{"formula": "V3O4F2", "sg": "#7", "xc": "r²SCAN+U", "hole effective density of states (Nv) at room temperature [cm⁻³]": 5.5e+20, "E(VB) − E(VB−1) in the spin channel of the valence-band maximum [eV]": 0.00, "ΔE to VB top of opposite spin [eV]": 2.17}
{"formula": "potassium neptunium tantalum oxide (K4NpTa3O12)", "sg": "#229", "xc": "DFT-r2SCAN", "hole effective density of states (Nv) at room temperature [cm⁻³]": 2.4e+20, "E(VB) − E(VB−1) in the spin channel of the valence-band maximum [eV]": 0.54, "ΔE to VB top of opposite spin [eV]": 1.55}
{"formula": "yttrium uranium plutonium oxide (Y2UPuO8)", "sg": "#47", "xc": "DFT-r2SCAN", "hole effective density of states (Nv) at room temperature [cm⁻³]": 3.6e+20, "E(VB) − E(VB−1) in the spin channel of the valence-band maximum [eV]": 0.01, "ΔE to VB top of opposite spin [eV]": 0.98}
{"formula": "Ag4MgMo2Te8O24", "sg": "#1", "xc": "r²SCAN+U", "hole effective density of states (Nv) at room temperature [cm⁻³]": 5.1e+20, "E(VB) − E(VB−1) in the spin channel of the valence-band maximum [eV]": 0.32, "ΔE to VB top of opposite spin [eV]": 0.07}
{"formula": "rubidium cobalt manganese bromide (Rb2CoMnBr6)", "sg": "#2", "xc": "r²SCAN+U+rVV10", "hole effective density of states (Nv) at room temperature [cm⁻³]": 1e+20, "E(VB) − E(VB−1) in the spin channel of the valence-band maximum [eV]": 0.01, "ΔE to VB top of opposite spin [eV]": 0.08}
{"formula": "Nd3EuO4Cl4", "sg": "#25", "xc": "DFT-r2SCAN", "hole effective density of states (Nv) at room temperature [cm⁻³]": 2.3e+20, "E(VB) − E(VB−1) in the spin channel of the valence-band maximum [eV]": 0.00, "ΔE to VB top of opposite spin [eV]": 0.36}
{"formula": "gadolinium lutetium sulfide (GdLuS3)", "sg": "#63", "xc": "DFT-r2SCAN", "hole effective density of states (Nv) at room temperature [cm⁻³]": 1.4e+19, "E(VB) − E(VB−1) in the spin channel of the valence-band maximum [eV]": 0.32, "ΔE to VB top of opposite spin [eV]": 0.02}
{"formula": "rubidium palladium uranium sulfide (Rb2Pd3US6)", "sg": "#69", "xc": "DFT-r2SCAN", "hole effective density of states (Nv) at room temperature [cm⁻³]": 4.9e+19, "E(VB) − E(VB−1) in the spin channel of the valence-band maximum [eV]": 0.16, "ΔE to VB top of opposite spin [eV]": 0.85}
{"formula": "rubidium cobalt palladium bromide (RbCo2PdBr8)", "sg": "#2", "xc": "r²SCAN+U+rVV10", "hole effective density of states (Nv) at room temperature [cm⁻³]": 4.1e+19, "E(VB) − E(VB−1) in the spin channel of the valence-band maximum [eV]": 0.41, "ΔE to VB top of opposite spin [eV]": 0.37}
{"formula": "Tl2VF6", "sg": "C2/m", "xc": "r²SCAN+U", "hole effective density of states (Nv) at room temperature [cm⁻³]": 4.4e+20, "E(VB) − E(VB−1) in the spin channel of the valence-band maximum [eV]": 1.36, "ΔE to VB top of opposite spin [eV]": 1.41}
{"formula": "NaFeF6", "sg": "P42nm", "xc": "r²SCAN+U", "hole effective density of states (Nv) at room temperature [cm⁻³]": 3.5e+20, "E(VB) − E(VB−1) in the spin channel of the valence-band maximum [eV]": 0.00, "ΔE to VB top of opposite spin [eV]": 0.25}
{"formula": "barium actinium plutonium oxide (BaAcPuO6)", "sg": "#163", "xc": "DFT-r2SCAN", "hole effective density of states (Nv) at room temperature [cm⁻³]": 2.5e+20, "E(VB) − E(VB−1) in the spin channel of the valence-band maximum [eV]": 0.13, "ΔE to VB top of opposite spin [eV]": 0.03}
{"formula": "AgCo3(HPO4)2(PO4)", "sg": "C2/c", "xc": "r²SCAN+U", "hole effective density of states (Nv) at room temperature [cm⁻³]": 5.4e+20, "E(VB) − E(VB−1) in the spin channel of the valence-band maximum [eV]": 0.02, "ΔE to VB top of opposite spin [eV]": 0.02}
{"formula": "calcium cobalt neptunium oxide (Ca2CoNpO6)", "sg": "#14", "xc": "r²SCAN+U", "hole effective density of states (Nv) at room temperature [cm⁻³]": 2e+21, "E(VB) − E(VB−1) in the spin channel of the valence-band maximum [eV]": 0.00, "ΔE to VB top of opposite spin [eV]": 0.01}
{"formula": "Sr5La3Mn4W4O24", "sg": "#1", "xc": "r²SCAN+U", "hole effective density of states (Nv) at room temperature [cm⁻³]": 3.9e+20, "E(VB) − E(VB−1) in the spin channel of the valence-band maximum [eV]": 0.03, "ΔE to VB top of opposite spin [eV]": 0.44}
{"formula": "RbNiSbF6", "sg": "#143", "xc": "r²SCAN+U", "hole effective density of states (Nv) at room temperature [cm⁻³]": 5.9e+20, "E(VB) − E(VB−1) in the spin channel of the valence-band maximum [eV]": 0.91, "ΔE to VB top of opposite spin [eV]": 0.06}
{"formula": "CrAsSe", "sg": "#198", "xc": "DFT-r2SCAN", "hole effective density of states (Nv) at room temperature [cm⁻³]": 5.1e+19, "E(VB) − E(VB−1) in the spin channel of the valence-band maximum [eV]": 0.10, "ΔE to VB top of opposite spin [eV]": 0.07}
{"formula": "lithium manganese chromium fluoride (LiMnCrF6)", "sg": "#163", "xc": "r²SCAN+U", "hole effective density of states (Nv) at room temperature [cm⁻³]": 2.5e+21, "E(VB) − E(VB−1) in the spin channel of the valence-band maximum [eV]": 0.00, "ΔE to VB top of opposite spin [eV]": 2.65}
{"formula": "copper iridium fluoride (CuIrF6)", "sg": "#15", "xc": "DFT-r2SCAN", "hole effective density of states (Nv) at room temperature [cm⁻³]": 1.2e+21, "E(VB) − E(VB−1) in the spin channel of the valence-band maximum [eV]": 0.00, "ΔE to VB top of opposite spin [eV]": 0.34}
{"formula": "RaEuHfZrO6", "sg": "F-43m", "xc": "DFT-r2SCAN", "hole effective density of states (Nv) at room temperature [cm⁻³]": 3.7e+21, "E(VB) − E(VB−1) in the spin channel of the valence-band maximum [eV]": 0.00}
{"formula": "PuC10O2N2H10Cl4", "sg": "#2", "xc": "r²SCAN+rVV10", "hole effective density of states (Nv) at room temperature [cm⁻³]": 4e+20, "E(VB) − E(VB−1) in the spin channel of the valence-band maximum [eV]": 0.23, "ΔE to VB top of opposite spin [eV]": 0.40}
{"formula": "lead manganese plutonium oxide (PbMnPuO5)", "sg": "#15", "xc": "r²SCAN+U", "hole effective density of states (Nv) at room temperature [cm⁻³]": 2e+20, "E(VB) − E(VB−1) in the spin channel of the valence-band maximum [eV]": 0.00, "ΔE to VB top of opposite spin [eV]": 1.20}
{"formula": "HgMnF6", "sg": "R-3", "xc": "r²SCAN+U", "hole effective density of states (Nv) at room temperature [cm⁻³]": 6.9e+20, "E(VB) − E(VB−1) in the spin channel of the valence-band maximum [eV]": 0.00, "ΔE to VB top of opposite spin [eV]": 0.08}
{"formula": "francium lithium cobalt fluoride (Fr2LiCoF6)", "sg": "#12", "xc": "r²SCAN+U", "hole effective density of states (Nv) at room temperature [cm⁻³]": 2.8e+20, "E(VB) − E(VB−1) in the spin channel of the valence-band maximum [eV]": 0.15, "ΔE to VB top of opposite spin [eV]": 0.07}
{"formula": "C8H16Au2N8Ni", "sg": "#12", "xc": "r²SCAN+rVV10", "hole effective density of states (Nv) at room temperature [cm⁻³]": 5.9e+20, "E(VB) − E(VB−1) in the spin channel of the valence-band maximum [eV]": 0.42, "ΔE to VB top of opposite spin [eV]": 0.72}
{"formula": "Cu2NiTeO6", "sg": "I212121", "xc": "r²SCAN+U", "hole effective density of states (Nv) at room temperature [cm⁻³]": 2.9e+20, "E(VB) − E(VB−1) in the spin channel of the valence-band maximum [eV]": 0.00, "ΔE to VB top of opposite spin [eV]": 0.08}
{"formula": "FrCr(SeO4)2", "sg": "#148", "xc": "r²SCAN+U", "hole effective density of states (Nv) at room temperature [cm⁻³]": 1.4e+21, "E(VB) − E(VB−1) in the spin channel of the valence-band maximum [eV]": 0.19, "ΔE to VB top of opposite spin [eV]": 0.96}
{"formula": "Tl3Np3GeS8", "sg": "R-3m", "xc": "r²SCAN+rVV10", "hole effective density of states (Nv) at room temperature [cm⁻³]": 1.4e+20, "E(VB) − E(VB−1) in the spin channel of the valence-band maximum [eV]": 0.00, "ΔE to VB top of opposite spin [eV]": 0.53}
{"formula": "KEu(SeO4)2", "sg": "#2", "xc": "DFT-r2SCAN", "hole effective density of states (Nv) at room temperature [cm⁻³]": 9.4e+20, "E(VB) − E(VB−1) in the spin channel of the valence-band maximum [eV]": 0.00, "ΔE to VB top of opposite spin [eV]": 0.09}
{"formula": "cadmium manganese bromide (CdMnBr4)", "sg": "#166", "xc": "r²SCAN+U+rVV10", "hole effective density of states (Nv) at room temperature [cm⁻³]": 1.6e+20, "E(VB) − E(VB−1) in the spin channel of the valence-band maximum [eV]": 0.00, "ΔE to VB top of opposite spin [eV]": 0.53}
{"formula": "Mn2(SO4)3", "sg": "#15", "xc": "r²SCAN+U", "hole effective density of states (Nv) at room temperature [cm⁻³]": 3.8e+20, "E(VB) − E(VB−1) in the spin channel of the valence-band maximum [eV]": 0.00, "ΔE to VB top of opposite spin [eV]": 0.21}
{"formula": "Mn5(SO3)2(SO4)(OH)4·2H2O", "sg": "#11", "xc": "r²SCAN+U", "hole effective density of states (Nv) at room temperature [cm⁻³]": 8.1e+20, "E(VB) − E(VB−1) in the spin channel of the valence-band maximum [eV]": 0.00, "ΔE to VB top of opposite spin [eV]": 0.28}